DFT results

bismuth ferrite (BiFeO3) in Pcca | r2SCAN+rVV10 | enthalpy of formation -1.31 eV/atom
CuLuRaSe3 in C2/m | DFT (r2SCAN) | net magnetic moment μ 0.00 μB per atom
CuNaO6V2 in C2/c | DFT (r2SCAN) | net magnetic moment μ 0.00 μB per atom
CrMn3S4 in Pm | r2SCAN+rVV10 | computed Eg 0.00 eV
alpha-Ni2P2Th | DFT (r2SCAN) | Ni d-band mismatch vs. Cu (occupied states) 0.54 eV
AgLuOSe in P4/nmm | r2SCAN+rVV10 | mean atomic volume 17.4 Å3/atom
AgCsO2 in Cmcm | DFT (r2SCAN) | mean atomic volume 24.4 Å3/atom
CrCs2MnO4 in I-4 | PBE0 | PBE0 band gap 4.28 eV